Simulation summary

Crystal	Space group	System	Method	Remark	Result
antimony selenide (Sb2Se3)	-	tellurium substitutional on selenium (site 1 of 2) in a sheet, 1 in 18	HSE06	-	computed widest band gap in the vicinity of the Fermi level 1.667 eV; computed energy of the lowest unoccupied state relative to the highest occupied state 1.667 eV
Pd3 Sb2	Ibam	(0 1 0) slab, 10.9 Å film	PBEsol	-	electronic DOS in a window of about ±0.2 eV centered on the Fermi energy 0.483 states/eV per atom
Sr4IrO6	R-3c	Mn substituting for Ir, 1 in 4	r2SCAN	-	ΔE_sub -3.50 eV
ordered Mg7In0.5Ga0.5	P4/mmm	-	PBEsol	doubtful	electronic DOS in a window of about ±0.4 eV centered on the Fermi energy 0.385 states/eV per atom
K2 Mo1 O3 S1	C2/m	neutral native molybdenum interstitial, 28-atom cell	r²SCAN+D3(BJ)-ATM	-	total magnetic moment per cell 2 Bohr magnetons; maximum atom-resolved spin moment 1.212 Bohr magnetons
C3 Ta3 W1	R3m	(11-20) slab, 4.6 Å film	MACE-MPA-0 (machine-learned potential)	-	specific surface energy 2.79 J/m²
HgZnS2	Cm	(010) surface, 3.9 Å film	HSE06	-	VBM depth below vacuum 6.40 eV
UOs3B2	P6/mmm	neutral U-on-Os antisite, 36-atom cell	PBEsol	doubtful	electronic DOS in a window of about ±0.4 eV centered on the Fermi energy 0.809 states/eV per atom; total magnetic moment per cell 6.255 Bohr magnetons; maximum atom-resolved spin moment 1.305 Bohr magnetons
C3 Hf1 Nb2 W1	R3m	zirconium substitutional on niobium (3-fold site), 1 in 14	HSE06	-	ΔE_sub 0.22 eV
As1 Cd1 P1 Sr2	Cmc2_1	-	r2SCAN	-	m_h* (harmonic average over directions) 0.351 m_0
Cr1 Pt3 Si4 Y2	P-4m2	neutral hydrogen interstitial, 30-atom cell	r2SCAN	-	electronic DOS in a window of about ±0.4 eV centered on the Fermi energy 0.315 states/eV per atom; spin polarization around the Fermi energy -0.44 %; total magnetic moment per cell 8.107 Bohr magnetons; maximum atom-resolved spin moment 2.831 Bohr magnetons
Ag1 Au1	P-3m1	neutral missing silver atom, 36-atom cell	vdW-DF-C09	doubtful	electronic DOS in a window of about ±0.4 eV centered on the Fermi energy 0.328 states/eV per atom
Cd4 Pd2 Y3	C2/m	-	PBEsol	-	electronic DOS in a window of about ±0.4 eV centered on the Fermi energy 0.483 states/eV per atom
Ca3 Mg1 O4	P4/mmm	neutral missing calcium atom (site 2 of 2), 32-atom cell	r2SCAN	-	mean outward NN displacement Δr around the defect 0.092 Å; maximum displacement of a host atom from its unrelaxed position 0.181 Å
Ge1 Mo1 Rh6	P4/mmm	-	vdW-DF3-opt1	-	computed energy band gap 0.00 eV
Al2 Mg1 Se4	I-4	neutral native aluminum interstitial, 35-atom cell	LDA	-	total magnetic moment per cell 0.926 Bohr magnetons; maximum atom-resolved spin moment 0.444 Bohr magnetons
mitrofanovite Pt3Te4	R-3m	Rh substituting for Pt (next to 3 Pt and 3 Te), 16.7% Rh	PBEsol	-	electronic DOS in a window of about ±0.4 eV centered on the Fermi energy 0.393 states/eV per atom
tetragonal PbVO3	-	nitrogen substitutional on oxygen (1-fold site), 8.33% N	PBEsol	-	electronic DOS in a window of about ±0.4 eV centered on the Fermi energy 0.419 states/eV per atom; spin polarization around the Fermi energy 73.44 %; total magnetic moment per cell 2.951 Bohr magnetons; maximum atom-resolved spin moment 0.894 Bohr magnetons
In5 La1 Rh6	Cmmm	neutral missing rhodium atom (13-fold site), 36-atom cell, from the pure elements	PBEsol	-	formation energy 0.66 eV
Cd2 Mg1 S1 Te2	Cm	(0 1 0) slab, 6.6 Å film	HSE06	-	electron affinity (EA) 3.38 eV
Ni7 Pd1 Sb4 Zr4	Pm	middle pair	HSE06	-	electronic DOS in a window of about ±0.4 eV centered on the Fermi energy 0.440 states/eV per atom
BaSrMg2In6	C222	-	r2SCAN	-	transverse sound velocity v_t of the polycrystalline aggregate 2.276 km s⁻¹; elastic Debye temperature θ_D 244.7 K
Ca3 O6 Ru1	R-3	neutral copper interstitial, 40-atom cell	r²SCAN+D3(BJ)-ATM	-	total magnetic moment per cell 9 Bohr magnetons; maximum atom-resolved spin moment 1.570 Bohr magnetons
ordered Hg0.4Zn0.6Se	Imm2	(1 0 0) slab, 6.2 Å film	LDA	-	VBM depth below vacuum 5.76 eV